clean β-Si3N4(0001) slab, C atom (bonded to 3 H and C; 1.9 Å above the adsorbate-free surface's top heavy atom) of intact adsorbed Si(OEt)4, adsorbed at a surface density of 0.67 × 10¹⁴ per cm² by r²SCAN on r²SCAN+rVV10 geometries (remark: the surface is metastable, as it has a lower form; partly dissociated, with a bond stretched by over 18%) -> Bader charge of C (ground state) -0.06 e, Bader charge of C (with the core hole, counting its charge) -1.15 e, adsorbate's gain of Bader electrons with the core hole (which overstates the charge transfer) 0.18
initially bare wurtzite ZnO(10-10), then modified (O replaced by 2 Cl: 1.5 per nm²), recoil ejection of Zn from the surface, kick along the outward normal to the Zn atom, which has 2 Zn-O and 2 Zn-Cl bonds to the surface and lies 2.85 Å below the highest atom, 1.34 nm² cell at 0 K, one trajectory after a recoil of 13.85 eV, the departing fragment being the kicked atoms with any ligands that hung on them, less any that have broken away by r²SCAN molecular dynamics -> greatest force pulling the departing fragment back 4.00 eV/Å, rise of the departing fragment at the greatest force 0.71 Å
(110) facet of CuCl, ligand transfer Cl* + Hdmae → dmae* + HCl (dmae = 2-dimethylaminoethoxide), which hands dmae to a top Cu atom (originally bonded to 3 Cl), 1.60 nm² supercell by rev-vdW-DF2//r²SCAN+rVV10 (remark: r2SCAN+rVV10 missed its lab check on barriers; a bond has opened before the start, over an unknown barrier; a lower path may exist; other bonds change too; the product has a lower form; the saddle may be that of another motion; the whole slab distorted, so it may not be the real surface) -> overall barrier (largest rise from any state to a later one, desorption included) 1.98 eV
a shorted capacitor of wurtzite Al0.67Sc0.33N (0001) between Ti-ended TiN(111) electrodes, 8 cation planes thick, ordered alloy with zigzag chains of the rarer cation, rock-salt TiN strained to fit the film, abrupt single-domain model, with Nb in place of the metal of the electrode's first plane at its top interface, polarized toward the top interface by PBEsol on r²SCAN+rVV10 geometries (remark: not checked against measurements; the electrode is strained by up to 5.6%) -> shift of the top interface's electron barrier from the unmodified interface's -0.12 eV
SiO2(101) (α-cristobalite, 4.9 single silanols/nm²), band of the torsion of OH bonded to Si (one mode per cell) at the reacting site after the step Hf-O-H* + AlMe3 → Hf-O-AlMe2* + CH4 (earlier: HfCl4 binds at O-H and loses Cl as HCl, then H2O replaces the grafted group's Cl with OH, releasing HCl (three times)), 1.6 nm² surface cell by DFT-PBEsol (remark: not checked against measurements; the product may have lower forms) -> infrared intensity (per cell, field normal to the surface) 23 km/mol
cyclo[CH(SiI2)CHCHCHCH] adsorbed on Sc/Si-terminated ScSi(010) (axes c < a < b) by optB88-vdW//rev-vdW-DF2 (remark: the same calculation in rev-vdW-DF2 missed its lab check; some starts fell apart, so it may be short-lived) -> formation energy (against HI(g), SiH4(g), CH4(g) and H2(g)) 1.36 eV
inward diffusion of P at the Si-terminated C49-TiSi2(021) surface, axes a < c < b, 1.2 P atoms/nm², from its most stable site up to 2.37 Å deep to that 2.37 to 4.73 Å deep by rev-vdW-DF2 (remark: not checked against measurements; the real surface would probably be partly covered by its own adatoms; a host atom moved far off its site; metastable, as a structure with a displaced host atom lies over 1 eV lower; the saddle leads to a state with a displaced host atom; not the effective barrier, as the route passes a lower minimum that would trap the atom) -> energy of the saddle point relative to the starting site (without zero-point energy) 1.95 eV
theta-Al2O3 [C2/m], Hf on Al's site next to Si on Al's site, charge +1, spin 1/2, on the Al site with 4 O at a mean 1.77 Å and the Al site with 6 O at a mean 1.93 Å, about Cs symmetry, nucleus: Al with 4 O at 1.76 to 1.79 Å, 2.99 Å from the atom with the most spin, mean of 2 alike by DD-PBE0 on HSE06 geometries (remark: this charge is never the stable one) -> quadrupole coupling eQVzz/h of ²⁷Al -4.86 MHz, net spin on the atom (in its Voronoi cell) 0.086 electrons
silicon vacancy near the interface of SiO2 with the (001) surface of relaxed Si0.25Ge0.75, depth in Si0.25Ge0.75 = 2.4 Å relative to interface 1, first-shell neighbours 2×Ge, 2×Si by TASK (remark: one site in one model; includes a wider rearrangement of the stack; not converged with the cell's size; the same calculation in HSE06 missed its lab check) -> transition level above valence band of Si0.25Ge0.75 (-1/-2) 0.45 eV
H2O2 on Ir(111) with 1.9 preadsorbed MeCp ligands per nm², supercell area of 1.61 nm² by rev-vdW-DF2 -> shortest bond from adsorbate O to surface Ir 2.34 Å, longest O-H bond length within the adsorbate 1.01 Å, O-O bond length within the adsorbate 1.49 Å
intergranular diffusion of Mg along the Σ5 (210)[001] symmetrical tilt boundary in fcc Cu by DFT-r2SCAN (remark: this method missed its lab check; may depend on the cell's width) -> activation energy in the easiest direction minus the bulk's -0.45 eV, activation energy in the easiest direction minus the bulk's, plus the segregation energy -1.15 eV
zirconium silicate (ZrSiO4) [I41/amd], vacancy–vacancy complex (V_O–V_Si), charge -1, spin 1/2, about C1 symmetry, nucleus: Zr with 8 O at 1.92 to 2.38 Å, 4.51 Å from the atom with the most spin by r²SCAN on HSE06 geometries (remark: this charge is never the stable one) -> net spin on the atom (in its Voronoi cell) 0.003 electrons
adsorbate-free Al(111), reaction WF6 → WF5* + F* (dissociative adsorption), 1.10 nm² supercell by r²SCAN+rVV10 (remark: not checked against measurements) -> adsorption energy before reaction (negative if bound) -1.60 eV, reaction energy (from the separated reactants to the product) -1.59 eV
vanadium disilicide (VSi2) [P6222], P interstitial defect (P_i), P at its preferred site, with 4 Si and 4 V in its coordination shell by DFT-r2SCAN -> Bader charge of P -2.35 e, Bader volume of P 17.5 Å³
silicon vacancy (V_Si) in the vicinity of the Si(001)-Si4O5N2 interface, 7.7 Å deep on the Si side of interface 1, 4 Si bonds at the site by DFT-r2SCAN (remark: one site in one model; one charge is only metastable; a nearby site is lower; a lower state of another sort isn't counted; a broken-symmetry spin state; the same calculation in HSE06 missed its lab check) -> transition level above valence band of Si (+1/0) -0.11 eV
bare monoclinic HfO2(001), surface Hf atom (bonded to 5 O, and to Cl of the adsorbate; 0.9 Å below the adsorbate-free surface's top heavy atom; one of 2 alike) beside intact adsorbed SiCl4, coverage 0.95 per nm² by r²SCAN+rVV10 (remark: the surface is metastable, as it has a lower form; at best metastable, as a reacted form is lower) -> shortest bond length Hf-O 1.98 Å, longest bond length Hf-O 2.42 Å, bond length Hf-Cl (to the adsorbate) 2.54 Å
Ga2O3 (bulk) [C2/m], etch reaction 1/2 Ga2O3(s) + 3 HCl(g) + CH3CN(g) → GaCl3(CH3CN)(g) + 1.5 H2O(g) by RPBE//r²SCAN+rVV10 (remark: only r2SCAN+rVV10 has a lab check's verdict) -> overall reaction energy per atom removed -1.62 eV
Ge(001)-(2×1) with no spectator adsorbates around the reaction site, reaction Si2H5* → SiH2* + SiH3* (decomposition of an adsorbed fragment; the group's SiH3 moves to a surface Ge atom that is three or more bonds from its site, and its Si atom bonds to a surface Ge atom that is two bonds from its site) at the two atoms of one dimer (Ge-Si2H5 and Ge-H), 2.56 nm² supercell by RPBE//r²SCAN+rVV10 (remark: not checked against measurements; the reference surface relaxed to a lower form) -> reaction energy (to the product, at the best site found) -0.28 eV
clean (0001) surface of ruthenium, C atom (bonded to 2 H, N and C; C-N 1.47 Å, C-C 1.53 Å; one of 3 alike) of intact adsorbed Zr(NEtMe)4, adsorbed at a surface density of 0.63 × 10¹⁴ per cm² by PBEsol ΔSCF on r²SCAN+rVV10 geometries (remark: not checked against measurements) -> core-level C 1s binding-energy shift (relative to C bonded to 2 H, N and C in gaseous Zr(NEtMe)4, after adding the adsorbate-free surface's work function) -0.29 eV
Nb in place of one Al atom in the top plane of the Al-terminated NiAl(100) surface by BEEF-vdW on rescaled rev-vdW-DF2 geometries (remark: the same calculation in rev-vdW-DF2 missed its lab check on pure metals) -> segregation energy (from the like site 5.7 Å deep, negative if this site is favored) -0.49 eV
hexagonal La2O3 [P-3m1], Ge on La's site next to interstitial O, charge 0, spin 1/2, about C1 symmetry, nucleus: La with 7 O at 2.36 to 2.72 Å, 2.63 Å from the atom with the most spin by PBEsol on HSE06 geometries (remark: this charge is never the stable one) -> net spin on the atom (in its Voronoi cell) -0.002 electrons
HCl-mediated Ga–O bond scission in the Ga2O3 model cluster GaCl2(H2O)-OGa(OH)2(H2O) in water, extra explicit H2O: 3, etchant: 1 mol/L, preassociated, pathway: metal binds incoming ligand first by ωB97M-V/C-PCM//B3LYP-D4 (remark: this method missed its lab check; includes the metal's uptake of water; the metal may hold too few waters; forms with a further bridge, which can be much lower, were left out) -> Gibbs energy of the reactant complex relative to the separated reactants (25 °C) -50.5 kJ/mol, Gibbs energy of the first transition state relative to the separated reactants (Ga-Cl forms, 25 °C) -14.9 kJ/mol, Gibbs energy of the intermediate relative to the separated reactants (with the bond whole and a new group other than water on the metal, 25 °C) -43.6 kJ/mol, Gibbs energy of the second transition state relative to the separated reactants (Ga-O breaks, 25 °C) -21.2 kJ/mol, Gibbs energy of the product complex relative to the separated reactants (25 °C) -29.1 kJ/mol
aqueous conversion of [Sn(NH2OH)(OH)(H2O)2]⁺ (distorted seesaw, singlet, ligand bound by 1 O on N, protonated at amine N) to [Sn(NH2OH)(OH)(H2O)2]⁺ (seesaw, singlet, ligand bound by 1 amine N, protonated at O on N), ligand, in any protonation state: hydroxylamine by ωB97M-V/SMD//B3LYP-D4 with no outer waters (remark: not checked against measurements) -> standard Gibbs energy change at 25 °C 1.9 kJ/mol
SiHCl3 adsorbed on Si-terminated MnP-type RhSi(011) (axes b < a < c) precovered with 3.8 CH2CHCH2 per nm², supercell area of 1.58 nm² by rev-vdW-DF2 (remark: the layer has a lower arrangement that the search missed) -> longest Cl-Si bond length within the adsorbate 2.05 Å, Si-H bond length within the adsorbate 1.48 Å
substitutional W on an Ga site near the amorphous HfO2/amorphous InGa3Zn2O8 interface, at a depth of 0.9 Å in amorphous InGa3Zn2O8 from interface 2, 4-fold coordinated by O by TASK (remark: one site in one model; includes a wider rearrangement of the stack) -> effective correlation energy U (charge +1) -0.41 eV
N on Si's site with added H near the interface of SiO2 on Si(001) (model 2), 0.8 Å into the amorphous SiO2 from interface 1 by DFT-HSE06 (remark: one site in one model; its rebonding leaves an atom further out short of a bond; its depth differs with its charge) -> net spin moment (charge state +1) 1 μB, largest Hirshfeld spin of one atom, on Si (charge state +1) 0.52 μB
Ni thermal ALD on the Ni(111) surface with sequential Ni(dmap)2, O2 and NH3 pulses, doses: 10 Pa for 2 s then 100 Pa for 10 s then 100 Pa for 10 s, with 5 s purges, dmap: 1-dimethylamino-2-propoxide by a mean-field microkinetic model on rev-vdW-DF2 (worse than guessing on published processes) (remark: this model missed its lab check; may miss an oxide, with no Hubbard U; the model has no sink for the precursor's carbon, so any that stays limits growth; saturation is unsure, as dense layers rebuild the surface; no growth of Ni, with solid NiO favoured; that may be false, as this functional puts deposition too far uphill; the precursor alone deposits more if its residues can form a compound) -> net Ni growth per cycle (200 °C) 0.00 atoms/nm²
4H-silicon carbide, F–Sc complex (F_C–Sc_Si), 4H polytype, charge +1, spin 1/2, on the hexagonal site of C and the quasi-cubic site of Si, about Cs symmetry, nucleus: C with 4 Si at 1.85 to 1.91 Å and 1 Sc at 2.94 Å, 1.85 Å from the atom with the most spin by PBEsol on HSE06 geometries -> isotropic ¹³C hyperfine coupling a 19.5 MHz, axial ¹³C hyperfine coupling b (A∥ = a + 2b) 6.70 MHz, net spin on the atom (in its Voronoi cell) 0.070 electrons
freestanding (001)-oriented Hf0.5Zr0.5O2 thin film 6 cation layers thick, cut from the ferroelectric orthorhombic Pca2_1 phase, polar axis c, Hf and Zr in alternating planes, 1×2 cell, with 2 OH⁻ on the positive face and 2 H⁺ on the negative face, doped with 2 Lu for Hf and 1 O vacancy per 53 Å² cell, dopants in the middle layers by r²SCAN+rVV10 (remark: not checked against measurements; sensitive to the arrangement of H; the k-mesh can miss a band edge; 4f levels left out) -> ionisation energy (polarization's positive face) 6.81 eV, ionisation energy (polarization's negative face) 7.07 eV, electron affinity (polarization's positive face) 2.65 eV, electron affinity (polarization's negative face) 2.90 eV, calculated band gap (counting any surface states) 4.16 eV
amorphous InGaZnO4 quenched at 3 K/ps, In atom (neighbours O at 2.07, 2.11, 2.13, 2.20, 2.39 and 2.40 Å; nearest metal Zn at 2.84 Å; 5.5 Å from the defect) at an O vacancy with one H 2.8 Å away (charge 0; as H on metal; the missing O was bonded to 1 Ga and 3 Zn; the metals nearest to the vacant site are Zn at 1.9 Å, In at 2.2 Å, Zn at 2.6 Å, Zn at 2.7 Å and Zn at 3.1 Å) by LAK on r²SCAN geometries (remark: not checked against measurements; a learned potential made the glass; it may ionize in a larger cell; the isotropic part lacks core polarization; this form is never the stable one in HSE06) -> isotropic ¹¹⁵In hyperfine coupling 62.6 MHz, principal ¹¹⁵In hyperfine value (smallest in size) 60.7 MHz, principal ¹¹⁵In hyperfine value (middle in size) 60.8 MHz, principal ¹¹⁵In hyperfine value (largest in size) 66.2 MHz
a single S adatom on Ag(111) by RPBE (remark: not checked against measurements) -> adsorption energy from the free atom (negative if bound) -3.192 eV
uncoated ZrN(100) substrate, ordered monolayer of the thiol C10H5F17S (R-SH → RS* + ½ H2, R = 1H,1H,2H,2H-perfluorodecyl) by BEEF-vdW on rev-vdW-DF2 geometries (remark: this kind of calculation missed its lab check) -> packing density with the lowest energy per molecule (out of 2.73, 3.18 and 3.82) 2.73 molecules/nm²